Simulation summary

## elementary step cyclo[C(CHCH)CH(O)CHCHCHCH]* → cyclo[C(CHC)CH(O)CHCHCHCH]* + H* on the Ru(10-15) surface
harmonic transition-state theory on RPBE//rev-vdW-DF2 results
log10 of the forward rate constant in s⁻¹ (200 °C): 13.0
log10 of the forward rate constant in s⁻¹ (300 °C): 13.1
log10 of the forward rate constant in s⁻¹ (400 °C): 13.1
log10 of the backward rate constant in s⁻¹ (300 °C, per site at unit coverages): 5.4